{"compound": "Ti(NH3)Cl(ads) → TiCl(ads) + NH3(ads) on mixed-terminated (N/Ti) TiN(100)", "method": "harmonic transition-state theory on rev-vdW-DF2", "remark": "this method missed its lab check on barriers", "log10 k_fwd (s⁻¹) at 200 °C": 6.7, "log10 k_fwd (s⁻¹) at 300 °C": 7.7, "log10 k_fwd (s⁻¹) at 400 °C": 8.5, "log10 of the reverse rate coefficient in s⁻¹ per surface site at 300 °C, for unit coverages of the reacting species": 10.7}
{"compound": "single Cd atom on suspended graphene with a one-ring pore (six C atoms removed) and O substituted at its 6 rim sites", "method": "r2SCAN+rVV10", "remark": "this method missed its lab check", "depth of the deepest binding site below the free-atom energy (positive if bound) [eV]": 0.21, "transition-state energy for penetration relative to the free atom [eV]": 0.42, "energy of the Cd atom at its global minimum site, bulk Cd as reference [eV]": 1.12, "relative energy of the pass-through transition state (zero: Cd atom in its bulk) [eV]": 1.75, "energy at the global minimum site vs. adatom on the pristine sheet [eV]": -0.03, "energy of the penetration transition state referenced to the adatom on the pristine sheet [eV]": 0.59}
{"compound": "amorphous mixed oxide of indium, gallium and zinc in the atomic proportions 10:1:1", "system": "O atom (bonded to 2 In and 2 Zn at 2.02 to 2.20 Å), no defects, quench #3", "method": "r2SCAN with semicore states", "remark": "such values missed their lab check; a learned potential made the glass; the sign means little, as η is near 1", "oxygen-17 quadrupolar coupling C_Q [MHz]": 2.44}
{"compound": "wurtzite GaN co-doped with Zn (8.33% of cation sites) and Ta (4.17% of cation sites)", "system": "zero external stress, random alloy modelled by one Ga42Zn4Ta2N48 SQS", "method": "DFT-r2SCAN", "remark": "the same calculation in HSE06 missed its lab check", "calculated VBM–CBM gap (counting any defect levels) [eV]": 2.07}
{"compound": "initially bare Ir(111), after adsorbing 11.8 I per nm²", "system": "removal of one surface atom as IrI3(g), 0.76 nm² cell", "method": "r2SCAN+rVV10", "remark": "not checked against measurements; a rebuilt layer, which a real surface needn't reach; an upper bound", "lowest removal energy found among the sites, with any ligands supplied by the surface [eV]": 3.24}
{"compound": "amidinate ligand loss Al(Me-amd)(C2H5)* → Al(C2H5)* + Me-amd* on mixed Al/Rh-terminated RhAl(110)", "system": "Me-amd: N,N'-dimethylacetamidinate", "method": "r2SCAN+rVV10//rev-vdW-DF2", "remark": "this method puts whole depositions too far uphill", "reaction energy with each species adsorbed separately [eV]": 0.10}
{"compound": "amorphous mixed oxide of indium, gallium and zinc in the atomic proportions 1:3:6", "system": "O atom (bonded to 2 Ga and 1 Zn at 1.77 to 1.91 Å), no defects, quench #4", "method": "DFT-r2SCAN", "remark": "such values missed their lab check; a learned potential made the glass", "oxygen-17 quadrupolar coupling C_Q [MHz]": 4.86, "EFG asymmetry parameter η": 0.79}
{"compound": "LuSi", "space_group": "Cmcm", "system": "0.2 at.% excess Si", "method": "r2SCAN + transition-state theory with r2SCAN vibrations", "remark": "this method missed its lab check on diffusion in compounds; a lower path may exist", "activation energy for net-transport (non-tracer) diffusion of whole formula units along the b axis at 300 °C [eV]": 3.45, "log10 of the mass-transport (not tracer) diffusion coefficient of whole formula units in cm²/s at 100 °C along the b axis": -48.2, "log10 of the mass-transport (not tracer) diffusion coefficient of whole formula units in cm²/s at 300 °C along the b axis": -32.0, "log10 of the mass-transport (not tracer) diffusion coefficient of whole formula units in cm²/s at 400 °C along the b axis": -27.5, "D_0 for net transport of whole formula units (not tracer), ∥ b [cm²/s]": 0.02, "diffusional activation volume, net transport of stoichiometric formula units rather than tracer, b direction [atomic volumes]": 0.40}